First-principles data

AgCs<sub>2</sub>F<sub>5</sub> (P4/mmm, tetragonal), neutral Ag vacancy, 32-atom host supercell
functional: r2SCAN
largest spin moment on one atom: 0.403 μB

VBaS<sub>3</sub> (C222<sub>1</sub>, orthorhombic), (110) surface plane, slab thickness = 11.4 Å
functional: r2SCAN
largest spin moment on one atom: 1.014 μB

VCdI4 (C2/m), sheet, 1 layer
functional: LDA
largest spin moment on one atom: 2.774 μB

VMg<sub>5</sub>O<sub>6</sub> (C2/m, monoclinic), (010) surface plane, slab thickness = 13.4 Å
functional: HSE06
largest spin moment on one atom: 2.632 μB

clinopyroxene FeNaGe<sub>2</sub>O<sub>6</sub>, (001) surface plane, slab thickness = 10.5 Å
functional: HSE06
remark: not the ground state
largest spin moment on one atom: 4.097 μB

Fe<sub>3</sub>MnSe<sub>4</sub> (P-42m, tetragonal)
functional: HSE06
largest spin moment on one atom: 3.847 μB

BaCaRu2O8 (P-1)
functional: mTASK
largest spin moment on one atom: 1.175 μB

TiCr<sub>2</sub>O<sub>4</sub> (Fddd, orthorhombic)
functional: LDA
largest spin moment on one atom: 3.652 μB

CrHgF<sub>6</sub> (R-3, rhombohedral)
functional: OFR2
largest spin moment on one atom: 1.943 μB

tavorite-type VPO<sub>4</sub>F
functional: TM
largest spin moment on one atom: 0.970 μB

CrKSeTe (R3m, rhombohedral), (11-20) surface plane, slab thickness = 7.9 Å
functional: HSE06
largest spin moment on one atom: 3.405 μB

FeF<sub>2</sub> (C2/m, monoclinic), (110) surface plane, slab thickness = 6.5 Å
functional: HSE06
remark: not the ground state
largest spin moment on one atom: 3.583 μB